crystal, symmetry, functional, result
Ga4Ti2Sc, "I4/mmm, No. 139", r2SCAN, total magnetic moment per atom 0.00 μB/atom
Sn6Pd4Y, "I-42m, No. 121", r2SCAN, wavelength of the reflectance dip 630 nm; R_min at the reflectivity dip 54 %
AlZnNi3Y, "P2/m, No. 10", r2SCAN, cell volume per atom 14.5 Å³ per atom
Mg15Ag, P-6m2, r2SCAN, plasma frequency 5.81 eV; root-mean-square Fermi velocity 9.01 ×10⁵ m/s; electrical resistivity times electron MFP 14.2 ×10⁻¹⁶ Ω m²; minimum unscreened plasma frequency 5.77 eV; largest principal plasma frequency 5.88 eV; resistivity–mean free path product along the best axis 13.7 ×10⁻¹⁶ Ω m²
Ra3USe7, Imm2, r2SCAN+rVV10, a-axis hole effective mass 1.4 m0; b-axis hole effective mass 35 m0; hole effective mass along the c axis 48 m0
Ag5CsCl8, "P-1, No. 2", r2SCAN+rVV10 shifted to the HSE06 gap, index of refraction at 54° to the b-axis for a wavelength of 589 nm 0.81; refractive index at 589 nm at 40° to the c axis 1.36; index of refraction at 34° to the a-axis for a wavelength of 589 nm 1.92
MoCaF5, "C2/c, No. 15", r2SCAN+U, modulus of the molybdenum nuclear quadrupole coupling e²Qq/h 4.60 MHz; highest Mo NQR frequency 1.23 MHz
RuCsIO6, "P312, No. 149", r2SCAN, electron DOS effective mass 12 m0; effective density of states in the conduction band at room temperature 1e+21 per cm³; CB1–CB2 separation within the CBM spin channel 0.00 eV; exchange splitting between the conduction band minima of the two spin channels 1.10 eV; mh* 1.6 m0; mdh* 3.1 m0
Sn2Mn, "I4/mcm, No. 140", r2SCAN, reflectance at a wavelength of 450 nm 61 %; reflectance at a wavelength of 550 nm 67 %; reflectance at a wavelength of 633 nm 70 %; reflectance at a wavelength of 650 nm 70 %
SnCs2O2, "P212121, No. 19", r2SCAN+rVV10 shifted to the HSE06 gap, "E_onset (direct absorption, α = 1/μm) 2.88 eV; calculated absorption onset relative to the band gap 0.01 eV; E_onset (direct absorption, α = 10/μm) 3.17 eV; direct-transition absorption coefficient α(589 nm) 0.00 per μm; maximum theoretical PV efficiency for a 0.5-micrometer-thick absorber (direct absorption only) 6.0 %"
RuNi3La2Sb4, "P-4m2, No. 115", r2SCAN, total magnetic moment per atom 0.10 μB/atom
CuPd4Mo, "Pmmm, No. 47", r2SCAN, plasma frequency 5.04 eV; root-mean-square Fermi velocity 4.98 ×10⁵ m/s; electrical resistivity times electron MFP 10.3 ×10⁻¹⁶ Ω m²; minimum unscreened plasma frequency 4.04 eV; largest principal plasma frequency 6.35 eV; resistivity–mean free path product along the best axis 6.88 ×10⁻¹⁶ Ω m²
AuCo2Y6, "Immm, No. 71", r2SCAN, cell volume per atom 24.7 Å³ per atom
Sn2Hf6P, "P-62m, No. 189", r2SCAN, E_f -0.66 eV atom⁻¹
Cu2PdCa8, "Cm, No. 8", r2SCAN, n(Pd 4d) per atom summed over filled states 9.7; centroid of the occupied Pd 4d PDOS (EF = 0) -3.05 eV; n(Cu 3d) per atom summed over filled states 9.9; centroid of the occupied Cu 3d PDOS (EF = 0) -2.94 eV
RbMnAcBr6, P-31c, r2SCAN + spin-orbit coupling, magnetic anisotropy energy density -0.015 MJ/m³; MCA energy -0.031 meV per magnetic atom